Calculated properties

With r2SCAN (CP2K, on a learned potential's structure), we obtain for the O–Si(IV)–O route for oxygen transport in non-crystalline SiO₂ (structure C, around site 38, 127° and 138° Si–O–Si linkages) a reaction energy of the hop of 0.344 eV and a diffusion barrier of 1.29 eV. Calculations on As migrating at the Si(110)–SiO₂ boundary (path Si⁰→Si³⁺→O, model A, entry #41, r(Si–Si) = 2.34 Å, θ(Si–O–Si) = 145°) with PET-MAD (a learned potential) yield a reaction energy of the hop of -0.121 eV and a diffusion barrier of 1.26 eV. Calculations on Sb hopping along Si³⁺-O-Si³⁺ at a Si(001)/SiO2 interface, model B (across 6: Si-O-Si 137°) with PET-MAD (a learned potential) yield a reaction energy of the hop of 0.392 eV and a diffusion barrier of 0.444 eV. Calculations on N migration along the Si⁰-Si³⁺-O path at the Si(001)/SiO₂ interface under -1.2% strain (model B, entry 5, Si-Si bond length 2.34 Å, Si-O-Si bond angle 137°) with PET-MAD (a learned potential) yield a reaction energy of the hop of 6.31 eV and a diffusion barrier of 6.41 eV. Calculations on S hopping along O-Si⁴⁺-O in amorphous SiO2, model G (around 60: Si-O-Si 130° and 148°) at +3.0% strain with PET-MAD (a learned potential) yield a reaction energy of the hop of -2.08 eV and a diffusion barrier of 0.178 eV. With PET-MAD (a learned potential), we obtain for N diffusion along the Si¹⁺–B–Si⁴⁺ path (B substituting for O) in Si(110)/SiO₂ interface model A (across site 34, Si–O–Si bond angle 164°) at a strain of +5.0% a reaction energy of the hop of -1.31 eV and a diffusion barrier of 1.47 eV. Calculations on O hopping along O-Si⁴⁺-CH2(for O) in amorphous SiO2, model D (around 18: Si-O-Si 116° and 148°) with PET-MAD (a learned potential) yield a reaction energy of the hop of -2.59 eV and a diffusion barrier of 2.20 eV. With PET-MAD (a learned potential), we obtain for the Si⁰–Si²⁺–O migration pathway for boron at the interface of (001)-oriented silicon with SiO₂ (model B, entry 72: Si–Si = 2.32 Å, Si–O–Si = 174°) a reaction energy of the hop of -0.158 eV and a diffusion barrier of 0.799 eV.